DFT results

alpha-Al2O3 in R-3c, interstitial H, charge 0, spin 1/2, about S6 symmetry, nucleus: Al with 6 O at 1.85 to 1.98 Å, 2.77 Å from the atom with the most spin, mean of 6 alike
functional: HSE06
remark: this charge is never the stable one; the isotropic part lacks core polarization
smallest-magnitude principal value of the ²⁷Al hyperfine tensor: -1.14 MHz
intermediate-magnitude principal component of A(²⁷Al): -3.09 MHz
²⁷Al principal hyperfine constant Aii (largest in magnitude): -3.34 MHz

wurtzite AlN in P63mc, vacancy of Al, charge -1, spin 1, about Cs symmetry, nucleus: Al with 4 N at 1.87 to 1.90 Å, 1.87 Å from the atom with the most spin
functional: HSE06
remark: the isotropic part lacks core polarization
smallest-magnitude principal value of the ²⁷Al hyperfine tensor: -12.8 MHz
intermediate-magnitude principal component of A(²⁷Al): -14.0 MHz
²⁷Al principal hyperfine constant Aii (largest in magnitude): -14.5 MHz